| Crystal | Case | Theory | Remark | Result |
|---|---|---|---|---|
| amorphous In-Ga-Zn oxide (In:Ga:Zn = 3:1:1) | O atom (bonded to 3 In; to 4 In without the defect; 2.06 Å from the defect) at interstitial H (charge +1; as a hydroxyl; nearest metals In at 2.5 Å, Zn at 2.6 Å, In at 2.8 Å, In at 2.8 Å and Zn at 2.8 Å) | HSE06 on r2SCAN geometries | such values missed their lab check; a learned potential made the glass; includes a lasting rearrangement of the glass | ¹⁷O quadrupole coupling constant (C_Q) 3.44 MHz |
| an isolated pair of neutral He and Ti atoms | lowest electronic state found, relative to the separate atoms | scalar-relativistic MP2 | not checked against measurements | E_int at R = 1.2 Å 5.994 eV; E_int at R = 1.3 Å 3.984 eV; E_int at R = 1.4 Å 2.726 eV; E_int at R = 1.5 Å 1.951 eV; E_int at R = 1.6 Å 1.464 eV; E_int at R = 1.8 Å 0.988 eV |
| the reaction HF* → F* + H* on Ru(0001) precovered with 9.8 O per nm² | 1.02 nm² cell | harmonic transition-state theory on RPBE//rev-vdW-DF2 | - | log10 k_fwd (s⁻¹) at 200 °C 3.2; log10 k_fwd (s⁻¹) at 300 °C 4.9; log10 k_fwd (s⁻¹) at 400 °C 6.1; log10 of the reverse rate constant in s⁻¹ at 300 °C, per site at unit coverages 6.9; log10 of the reactive sticking probability at 300 °C, assuming no blocking by the layer -10.8 |
| vapor-phase Mo(C2H4)(CO)3 splitting into neutral Mo(CO)3 and C2H4 fragments | - | r2SCAN-D4//ωB97X-D3(BJ) | not checked against measurements | BDE at 0 K 1.34 eV |
| slab model of the tetragonal HfO2 (112) surface (P42/nmc, free-standing, 7 cation layers) | indexed on a 3.6 × 3.6 × 5.2 Å cell, bare | r2SCAN+rVV10 | not checked against measurements; the film left that phase as it relaxed, and what it became depends on the search; the k-mesh can miss a band edge | depth of the valence band maximum below the higher of the two surface vacuum levels 6.71 eV; ionisation potential referenced to the lower of the two faces' vacuum levels 6.53 eV; EA (higher-vacuum-level surface) 2.45 eV; electron affinity of the surface with the lower vacuum level 2.28 eV; calculated energy band gap (counting any surface states) 4.25 eV |
| cubic perovskite SrTiO3 | Co_i | DD-RSH-CAM | - | shortest Co–O bond length, q = +5 1.79 Å; shortest Co–O bond length, q = +3 1.79 Å; shortest Co–O bond length, q = +2 1.92 Å; shortest Co–O bond length, q = +1 1.97 Å |
| fully H-covered 4H-SiC(0001) (one adatom on each surface Si site) | Ru atom (in H3O4Ru; bonded to 4 O, and to 2 Si and C of the surface) of reacted RuO4 (split into ORu (on C and Si) and 3 × OH (with H from the slab, on Si)), coverage 1.02 per nm² | HSE06 ΔSCF on r2SCAN+rVV10 geometries | not checked against measurements; other products may be lower; less sure for a transition metal in a compound | XPS chemical shift of Ru 3d5/2 vs. Ru bonded to 4 O in RuO4(g) -10.31 eV |
| interstitial H in a non-crystalline In-Ga-Zn mixed oxide (In:Ga:Zn = 1:1:2 by moles of metal) | - | HSE06 | a learned potential made the glass; not checked against measurements; some of its traps are shallow in r2SCAN, and may ionise in a larger cell | site-to-site spread (1σ) in the energy of an OH group next to two trapped electrons, referenced to the hydride, for charge state -1 0.34 eV |